DFT results

Mn3NiN in P-4m2 by AM05 → magnetic moment per atom 0.0 μB/atom
Rb4IrO4 in C2/m by HSE → magnetic moment per atom 0.3 μB/atom